Formula	Space group	Case	Method	Result
Y<sub>2</sub>SbTe	No. 123	Ge<sub>Sb</sub>, 1 in 8	r2SCAN	cell parameter a 4.363 angstrom; cell parameter along the c axis 6.162 angstrom; mean dopant–neighbour distance over the 6 closest atoms 2.936 angstrom; per-atom volume change ΔV/V<sub>0</sub> -0.767 %
Ir<sub>5</sub>Pd	No. 164	Pt<sub>Pd</sub>, 11.1% Pt	r2SCAN	cell parameter a 2.729 angstrom; cell parameter along the c axis 13.38 angstrom; mean dopant–neighbour distance over the 12 closest atoms 2.749 angstrom; per-atom volume change ΔV/V<sub>0</sub> 0.033 %
BaSc<sub>4</sub>Al<sub>5</sub>	No. 123	-	r2SCAN	cell parameter a 3.497 angstrom; cell parameter along the c axis 17.74 angstrom
Ag<sub>2</sub>CuPSe<sub>4</sub>	No. 82	-	r2SCAN	cell parameter a 5.937 angstrom; cell parameter along the c axis 10.59 angstrom